Calculations on NaI$_{2}$ in C2/c with r²SCAN+rVV10 yield a nearest neighbours (Na–I) of 3.13 Å. Calculations on V$_{3}$As$_{2}$ in P4/m with r²SCAN yield a mean Bader basin volume (V) of 11.2 Å³ and a mean Bader basin volume (As) of 20.9 Å³. With r²SCAN, we obtain for Ba3SiO5 in P-43m a mean electron effective mass of 0.45 electron masses. With r²SCAN, we obtain for CsCl-type CuTi a net magnetic moment of 0.5 μB per atom. With HSE06+SOC, we obtain for Sn$_{2}$Cd$_{2}$SbAs$_{3}$ in C2 a mean electron effective mass of 0.02 electron masses. Calculations on AlCuPd$_{2}$Mg$_{2}$Y$_{3}$ in Amm2 with r²SCAN yield an interband ε2 (0.5 eV) of 104, an interband ε2 (0.75 eV) of 57, an interband ε2 (1 eV) of 33, an interband ε2 (1.25 eV) of 22, an interband ε2 (1.5 eV) of 19 and an interband ε2 (2 eV) of 17. With HSE, we obtain for SmLi$_{3}$As$_{2}$ in P$\bar{3}$m1 (remark: 4f levels left out) a computed least direct gap of 1.46 eV. Calculations on Ga$_{4}$AuPd in I4$_{1}$/amd with r²SCAN yield a formation energy of -0.3 eV per atom. Calculations on ScPt in Cmcm with r²SCAN yield a permittivity at 633 nm (ε1) of 3.4 and a permittivity at 633 nm (ε2) of 18. With r²SCAN+rVV10, we obtain for AgTmP$_{2}$Se$_{6}$ in P$\bar{3}$1c a mean Bader basin volume (Ag) of 20.2 Å³, a mean Bader basin volume (Tm) of 15.2 Å³, a mean Bader basin volume (P) of 14.8 Å³ and a mean Bader basin volume (Se) of 30.9 Å³. With r²SCAN, we obtain for the 119Sn Mössbauer spectrum of Sn$_{4}$Au$_{3}$AgCa$_{2}$ in P$\bar{4}$m2 a mean isomer shift against CaSnO3 or SnO2 of 1.98 mm/s. Calculations on Cu10MgO2(PO4)6 in P-1 with r²SCAN+U yield a field gradient Vzz (Mg) of 5.32 ×10²¹ V/m², a field gradient's asymmetry (Mg) of 0.25, a quadrupole coupling size (Mg) of 25.6 MHz and a highest NQR line (Mg) of 7.59 MHz.